Calculated properties

We ran PBEsol on a neutral Ni-site vacancy (V_Ni) (next to 4 Ge and 8 Ni) in TiNi₆Ge (titanium nickel germanide) (P4/mmm) (cell size N_atoms = 32) and found that its mean density of states in a window of roughly ±0.4 eV centred on EF is 0.566 states/eV per atom.